Computed values

4H-silicon carbide in P6₃mc, O_C–Oᵢ center, 4H polytype, charge 0, C1 but nearly Cs symmetry, local vibrational mode: the 2nd highest of 3, an asymmetric Si-O-Si stretch by DFT-r2SCAN → fraction of the mode's kinetic energy on one of the two O atoms of the defect 0.76, fractional contribution to the mode kinetic energy from a Si neighbour 1.61 Å away from the O of the defect 0.09, fractional contribution to the mode kinetic energy from a Si neighbour 1.62 Å away from the O of the defect 0.08, angle between the c axis and the displacement of one of the two O atoms in the defect 36 deg
diamond cubic Si in Fd-3m, Bi on Si's site next to N on Si's site, charge 0, C3v symmetry, local vibrational mode: the only one, 2-fold degenerate by DFT-r2SCAN → kinetic energy distribution (KED) fraction for the N atom in the defect 0.78, fraction of the mode's kinetic energy on a Si atom 1.84 Å from the defect's N atom (largest fraction among 3 such atoms) 0.07, kinetic energy fraction of the mode localized on the 2nd largest contributor of the 3 Si neighbors at 1.84 Å from the defect N 0.07, 3rd highest kinetic energy distribution (KED) fraction among the 3 silicon atoms 1.84 Å from the defect's nitrogen 0.06
monoclinic HfO2 in P21/c, interstitial N next to interstitial N, charge +2, at a 3-fold site of O, C1 symmetry, local vibrational mode: the 3rd highest of 4 by DFT-r2SCAN → fraction of the mode's kinetic energy on one of the two N atoms of the defect 0.70, fraction of the mode's kinetic energy on one O atom 1.35 Å from the defect N atom 0.19, fraction of the mode's kinetic energy on one O atom 1.31 Å from the defect N atom 0.09